DFT results

PBEsol+D3 gives Ag6AsPO8 (R3, no. 146) a CBM effective mass of 0.76 m0.
DFT-r2SCAN predicts that a neutral Cl vacancy (4-fold site) in KNa2SbCl6 (R3) (30-atom cell) has a theoretical E_gap (HOMO-LUMO) of 1.307 eV.
DFT-HSE06 predicts that the (101) surface of La3Ta2N6 (I4/mmm, no. 139) (11.9-Å-thick slab) has an average DOS within approximately ±0.2 eV of the Fermi level of 0.116 states/eV per atom.
PET-OMAD-S (machine-learned potential) predicts that the (010) surface of Ba2AgIn2 (C2/m) (10.4 Å film) has a surface energy γ of 0.51 J m⁻².
DFT-PBEsol gives AgZn2GaO4 (Fmm2, no. 42) (remark: doubtful: it relaxed to a cell whose proportions differ from the given one's by over 8%) a theoretical energy gap of 0.00 eV.
r2SCAN+rVV10 predicts that Ag_{Al} in 3C-AlN (substituted fraction x = 1/27) has a substitution energy E_sub of 8.05 eV.
DFT-r2SCAN predicts that Ag substituting for Pd (next to 3 Ga, 4 Pd, 3 Sc and 1 Zr) in ScZrPd4Ga2 (P-6m2) (1 in 16) has an average DOS within approximately ±0.4 eV of the Fermi level of 0.529 states/eV per atom.
PET-OMAD-S (machine-learned potential) predicts that C_{S} (site 2 of 2) in Y6SbP2S3 (P-1, no. 2) (substituted fraction x = 1/9) has a substitution energy E_sub of 3.86 eV.
PBEsol+D3 gives Si_{Ge} in clinopyroxene MgGeO3 (C2/c, no. 15) (substituted fraction x = 1/8) (remark: doubtful: it includes the strain energy of another functional's geometry) a substitution energy E_sub of -3.43 eV.
DFT-r2SCAN gives Va_{V}[0] in NbVW (Imma, no. 74) (relative to the pure elements, supercell of 36 atoms) a defect formation enthalpy ΔHf of 3.58 eV.
rev-vdW-DF2 gives Sn2Ni4SeS5 (Cm, no. 8) an average DOS within approximately ±0.4 eV of the Fermi level of 0.556 states/eV per atom.
DFT-PBEsol gives Au8In3 (C2/m) an average DOS within approximately ±0.4 eV of the Fermi level of 0.294 states/eV per atom.